Simulation summary

Crystal & Symmetry & Functional & Compression modulus [GPa] \\
\hline
CsSe$_{4}$S$_{5}$ & P$\bar{1}$, no. 2 & r²SCAN+rVV10 & 11 \\